Simulation summary

* H2_ads → 2 H_ads on Mo(110) (PF3 precoverage = 3.6 nm⁻²), 1.12 nm² surface supercell: optB88-vdW//rev-vdW-DF2 (remark: the same calculation in rev-vdW-DF2 missed its lab check on clean surfaces' barriers; any barrier to entering the layer is left out) saddle-point energy with respect to the gaseous reactant -0.28 eV